Crystal, Space group, Case, Functional, Computed lowest direct bandgap [eV]
Cu2CdGeS3Te, Cm, "(010) surface, 15.8 Å film", HSE06 hybrid DFT, 1.892